DFT results

bare non-crystalline InGaZnO$_4$, N atom (in C8H24N4Ta; bonded to 2 C and Ta; N-C 1.45 to 1.46 Å, N-Ta 2.00 Å; one of 2 alike) of the adsorbed product of the step Ta(NMe2)5 → Ta(NMe2)4* + NMe2*, adsorbed at a surface density of 0.86 × 10¹⁴ per cm² / HSE06 ΔSCF on r2SCAN+rVV10 geometries (remark: not checked against measurements; one small patch, and a learned potential made the glass; the product may have lower forms) / core-level N 1s binding-energy shift (relative to N bonded to 2 C and Ta in gaseous Ta(NMe2)5, the mean over its unlike such atoms) 1.12 eV
HNMe2 adsorbed on α-cristobalite SiO2(101) with 4.9 Si-CH3 per nm², adsorbed as the whole molecule, 0.61 per square nanometre / r2SCAN+rVV10 / Bader net charge on the adsorbed molecule or its fragments 0.01 e / ΔE$_{vac}$ on adsorption 0.03 eV
cyclic adsorbate cyclo[CH$_2$CH$_2$CH$_2$CHCH] on a Ru(0001) slab / rev-vdW-DF2 / vibrational zero-point energy change accompanying adsorption -0.05 eV / net adsorbate charge (Bader partitioning of the electron density) -0.30 e / work function change upon adsorption at one adsorbate per 1.02 nm² -0.88 eV / maximum harmonic vibrational wavenumber of the adsorbate 3003 cm^-1
HfO2 in Pca21, Al on Hf's site, charge +1, spin 1, about C1 symmetry, nucleus: O with 1 Al at 2.02 Å and 2 Hf at 2.16 to 2.31 Å, with the most spin, mean of 2 alike / PBEsol on HSE06 geometries (remark: a lower, rearranged state exists; the electron may be partly the host's own) / ¹⁷O A$_{iso}$ -12.2 MHz / electron–nuclear dipolar coupling constant T for ¹⁷O (A∥ = A$_{iso}$ + 2T) -42.4 MHz / eQV_zz/h at the ¹⁷O nucleus -8.17 MHz / Voronoi spin population of the atom 0.588 electrons